hexagonal Lu₂NS (space group No. 194)
functional: isotropic Eliashberg theory in PBEsol
isotropic Eliashberg T_c: 0.1 K